Computed values

| Formula | System | Method | Energy difference ΔE between the second-lowest and lowest electronic configurations found at a separation of 1.2 Å [eV] | Energy difference ΔE between the second-lowest and lowest electronic configurations found at a separation of 1.6 Å [eV] | Energy difference ΔE between the second-lowest and lowest electronic configurations found at a separation of 1.8 Å [eV] | Energy difference ΔE between the second-lowest and lowest electronic configurations found at a separation of 2 Å [eV] | Energy difference ΔE between the second-lowest and lowest electronic configurations found at a separation of 2.2 Å [eV] | Energy difference ΔE between the second-lowest and lowest electronic configurations found at a separation of 2.4 Å [eV] |
|---|---|---|---|---|---|---|---|---|
| isolated neutral Xe–Ir atom pair | lowest electronic state found | scalar-relativistic r2SCAN | 0.92 | 0.84 | 0.01 | 0.45 | 0.59 | 0.24 |